formula; case; functional; remark; min. C-O bond distance [Å]; max. C-O bond distance [Å]; carbon–carbon bond length [Å]; C–O bond length to the surface [Å]; Δz above the uppermost heavy atom of the adsorbate-free surface [Å]
bare (001) surface of monoclinic HfO2; C atom (bonded to 2 O and C, and to O of the surface) of intact adsorbed acetic acid, θ = 0.95 nm⁻²; r2SCAN+rVV10; "the surface is metastable, as it has a lower form; at best metastable, as a reacted form is lower; a bond of the surface opens"; 1.35; 1.49; 1.50; 1.41; 0.9